With r2SCAN+rVV10 on rescaled PBEsol geometries, we obtain for the solute Mn on the (111) surface of Cu [Fm-3m] (unreconstructed, with the A step (close-packed, with a square microfacet), on the vicinal (557) surface with terraces 12.4 Å wide, one Mn per 7.6 Å of step, relative to Mn in place of a top-layer Cu atom in the terrace's middle) (remark: not checked against measurements; a single point with large forces left, so relaxing it would change the energy) a site energy of the solute embedded in the step edge in place of one copper atom of -0.02 eV, a substitutional site energy at a surface-layer Cu position at the step bottom of 0.01 eV, a relative energy of the step-bound adatom configuration (additional Cu atom taken at the bulk energy per atom) of 0.17 eV and a terrace adatom site energy E_site (bulk reference for the extra host Cu atom) of 0.82 eV.

Calculations on RuO4 adsorbed on a full inhibitor layer of bis(dimethylamino)dimethylsilane (bound by SiMe2(NMe2)2 + H* → SiC4H12N* + C2H7N; 0.7 per nm²) on methylated amorphous SiO2 as a model for SiOCH, with 2.8 Si–CH3 nm⁻² and 1.4 OH nm⁻² (1.45 nm² cell, gas at 10 Pa) with transition-state theory on optB88-vdW//r2SCAN+rVV10 (remark: not checked against measurements; one patch of a glass that a learned potential made; the slab may have a lower form; with estimated vibrations) yield a log10 of the equilibrium fractional coverage of the molecular (non-dissociated) precursor state at 250 °C, ignoring its reactions of -6.3.